Simulation summary

At the r2SCAN+rVV10 level, triclinic BaBeAlI$_{7}$ [P1, No. 1] shows a crystal density of 4.22 g/cm3 and a crystal binding energy relative to isolated atoms of 3.09 eV/atom.
According to r2SCAN+rVV10, CrB-type LaGa [Cmcm] has a crystal density of 6.29 g/cm3, an energy above the lowest-energy combination of other phases of -7 meV/atom, a crystal binding energy relative to isolated atoms of 4.32 eV/atom and a density of states at the Fermi level of 0.67 per eV per atom.